Calculated properties

Compound  Case  Functional  CBM depth below vacuum [eV]
BiSbSeTe2  free-standing 2D crystal  PW91  4.5